Simulation summary

Ti3Sn [Cmcm], -4.5% biaxial strain parallel to (001), zero out-of-plane strain
functional: DFT-PBEsol
density of states within about 0.2 eV of the Fermi level: 0.867 states/eV per atom
energy relative to the unstrained cell: 72.78 meV/atom
mean in-plane stress, positive in tension: -16.69 GPa